{"formula": "monoclinic Rh3GeBi2", "sg": "#8", "xc": "DFT (r2SCAN)", "D(E) averaged from about 0.4 eV below to about 0.4 eV above E_F [states/eV per atom]": 0.507}
{"formula": "CaMnRuGe2", "sg": "I-4m2", "xc": "hybrid DFT (HSE06)", "D(E) averaged from about 0.4 eV below to about 0.4 eV above E_F [states/eV per atom]": 0.304, "spin polarization near E_F [%]": -6.12, "largest on-site spin moment [μB]": 3.994}
{"formula": "orthorhombic Mn3FePt2Ni6", "sg": "#25", "case": "substitutional silver on the manganese site (next to 1 Fe, 8 Ni and 3 Pt), 1 in 6", "xc": "DFT (r2SCAN)", "D(E) averaged from about 0.4 eV below to about 0.4 eV above E_F [states/eV per atom]": 0.635, "spin polarization near E_F [%]": -32.75, "total spin magnetic moment of the cell [μB]": 33.65, "largest on-site spin moment [μB]": 3.736}
{"formula": "tetragonal YRh3P", "sg": "#107", "case": "neutral missing rhodium atom (12-fold site), 25-atom cell", "xc": "r²SCAN+rVV10+SOC", "remark": "doubtful: the average over energy may be far from the value at the Fermi level itself, and can even change the other way", "D(E) averaged from about 0.4 eV below to about 0.4 eV above E_F [states/eV per atom]": 0.535}
{"formula": "trigonal Nb2W2STe7", "sg": "#156", "case": "neutral interstitial tellurium, 36-atom cell", "xc": "HISS", "remark": "doubtful: the cell, or its vacuum, may be too small for this result", "D(E) averaged from about 0.4 eV below to about 0.4 eV above E_F [states/eV per atom]": 0.309}
{"formula": "pyrochlore iridate Y2Ir2O7", "xc": "TM", "D(E) averaged from about 0.4 eV below to about 0.4 eV above E_F [states/eV per atom]": 0.431}
{"formula": "triclinic LaAu10Ag2", "sg": "#2", "case": "substitutional cadmium on the gold site (site 5 of 6), 1 in 20", "xc": "vdW-DF2", "D(E) averaged from about 0.4 eV below to about 0.4 eV above E_F [states/eV per atom]": 0.322}
{"formula": "tetragonal Nb2Pt9Au", "sg": "#123", "case": "neutral interstitial hydrogen atom, 24-atom cell", "xc": "r²SCAN+SOC", "D(E) averaged from about 0.4 eV below to about 0.4 eV above E_F [states/eV per atom]": 0.405}